DFT results

Formula & Symmetry & System & Theory & Remark & Result & experimental value \\
\hline
(110)-oriented monoclinic LiAsSe2 surface & #12 & film thickness 16.2 Å & DFT (r2SCAN) & - & electron affinity (EA) 4.82 eV & - \\
(001)-oriented monoclinic NbNiO4 surface & #13 & film thickness 7.5 Å & r²SCAN+rVV10 & - & electron affinity (EA) 6.87 eV & - \\
cubic silver (Ag) & #225 & Mn on a lattice site, site fraction 1/27 & DFT-PBE & doubtful: the k-mesh, or the interpolation on it, may be too coarse & mean density of states in a window of roughly ±0.4 eV centred on EF 0.290 states/eV per atom; spin polarisation in the vicinity of the Fermi level -6.04 % & - \\
(11-20)-oriented 6R-calcium disilicide surface & - & film thickness 7.7 Å & PW91 & - & mean density of states in a window of roughly ±0.2 eV centred on EF 0.307 states/eV per atom & - \\
rhombohedral Ga3P3H2 & #160 & 2D sheet, thickness of 2 layers & hybrid DFT (HSE06) & - & computed band gap 1.35 eV & - \\
(010)-oriented orthorhombic NiPtGe2 surface & #26 & film thickness 6.1 Å & DFT-PBE & - & work function Φ 4.73 eV & - \\
Al2O3 & Pbcn & neutral Li interstitial, 40-atom cell & PBE+D3 & - & computed largest eigenvalue gap in the neighborhood of the Fermi level 5.233 eV; computed ε(lowest unoccupied) − ε(highest occupied) 0.000 eV & undoped Al2O3 (phase not stated): band gap = 9.0 eV (bulk) \\
(11-20)-oriented rhombohedral SnGeSTe surface & #160 & film thickness 4.1 Å & DFT-PBE & - & ionization energy 4.78 eV & - \\
trigonal ZnCuS2 & #156 & Ag atom occupying a Cu lattice site, 1-in-9 doping, with +2% equibiaxial strain parallel to (0001) & DFT-PBE & - & mean density of states in a window of roughly ±0.4 eV centred on EF 0.498 states/eV per atom & - \\
Li2SrNb2O7 & Cmcm & - & DFT-PBE & - & computed largest eigenvalue gap in the neighborhood of the Fermi level 1.833 eV; computed ε(lowest unoccupied) − ε(highest occupied) 1.833 eV & - \\
(100)-oriented tetragonal SnTiSr2O6 surface & #87 & film thickness 5.5 Å & MACE-MPA-0 (machine-learned potential) & - & specific surface energy 0.88 J/m² & - \\
BN & P-6m2 & neutral N vacancy (site 1 of 2), 36-atom cell & DFT (LDA) & doubtful: the moment doesn't fit the electron count, so bands are partly filled on this k-mesh & cell spin magnetic moment 0.835 μB; max. atomic spin moment ms 0.033 μB & - \\
beta-silicon nitride & #176 & neutral N monovacancy (site 2 of 2), supercell size: 28 atoms & hybrid DFT (HSE06) & doubtful & computed largest eigenvalue gap in the neighborhood of the Fermi level 1.998 eV; cell spin magnetic moment 0.000 μB; max. atomic spin moment ms 0.000 μB & undoped Si3N4 (amorphous): band gap = 5.0 eV (stoichiometric) \\
tetragonal iron diantimonide (FeSb2) & #140 & Zn atom occupying a Fe lattice site, site fraction 1/8 & DFT-PBEsol & - & a-axis length 6.377 Å; c 5.710 Å; mean dopant–neighbour distance over the 10 closest atoms 2.846 Å; per-atom volume change ΔV/V0 3.864 % & - \\
monoclinic ZrSnGe2Si2N8 & #6 & - & HSE06+D3(BJ) & - & computed largest eigenvalue gap in the neighborhood of the Fermi level 3.115 eV; computed ε(lowest unoccupied) − ε(highest occupied) 3.115 eV & - \\
tetragonal WGeSi & #107 & Mo atom occupying a W lattice site, site fraction 1/9 & DFT-PBE & - & a-axis length 3.286 Å; c 8.084 Å; mean dopant–neighbour distance over the 10 closest atoms 2.681 Å; per-atom volume change ΔV/V0 -0.066 % & - \\
ilmenite FeTiO3 & #148 & Co atom occupying a Fe lattice site, site fraction 1/8 & DFT-PBEsol & - & mean density of states in a window of roughly ±0.4 eV centred on EF 0.369 states/eV per atom; spin polarisation in the vicinity of the Fermi level -99.41 %; cell spin magnetic moment 31 μB; max. atomic spin moment ms 3.337 μB & - \\
Mg2CdZnO4 & P4/mmm & Na substituting for Mg, 1 in 8 & DFT-PBE & - & substitution energy E_sub 2.27 eV & - \\
LiBeBO3 & P-1 & (010) surface, 7.9 Å film & DFT-PBE & doubtful: it includes the strain energy of another functional's geometry & specific surface energy 1.40 J/m² & - \\
cotunnite (lead chloride) & - & (010)-oriented surface, film thickness 6.7 Å & DFT (r2SCAN) & - & ionization energy 7.59 eV & - \\
monoclinic Al3In2As5 & #8 & neutral As monovacancy (site 4 of 5), 30-atom supercell, referenced to the pure elements & DFT-PBE & doubtful: it includes the strain energy of another functional's geometry & formation enthalpy 1.48 eV & - \\
(110)-oriented tetragonal Al2AgCo surface & #123 & film thickness 4.0 Å & DFT-PBEsol & - & mean density of states in a window of roughly ±0.2 eV centred on EF 0.681 states/eV per atom & - \\
tetragonal Al5Ga2InN8 & #111 & Hg atom occupying an Al lattice site (site 2 of 2), site fraction 1/10 & PBE+D3 & doubtful: it includes the strain energy of another functional's geometry & substitution energy E_sub 6.75 eV & - \\
trigonal AlScInN3 & #156 & neutral antisite Al on the In sublattice, supercell size: 24 atoms & DFT (r2SCAN) & - & mean radial displacement of the defect's first coordination shell (positive outward) -0.120 Å; maximum host-atom displacement Δr_max 0.123 Å & - \\